Calculated properties

formula; case; functional; remark; log10 of the ratio of the uptake rate on Ru(0001) to that on SiO2 at 150 °C
bare Ru(0001) versus amorphous SiO2 with 4.1 OH per nm²; "initial uptake of bis(ethylcyclopentadienyl)ruthenium after the inhibitor acetic acid (100 Pa; a layer with a one-molecule gap in each cell wherever it stays), precursor at 10 Pa"; transition-state theory on rev-vdW-DF2//r2SCAN+rVV10 (no better than guessing on published processes); "this method missed its lab check on sticking probabilities; first steps on ideal surfaces, not a film's selectivity; one patch of a glass that a learned potential made; the slab has a lower form; this approach missed its lab check on selectivity; uptake on Ru(0001) is rough"; 11.6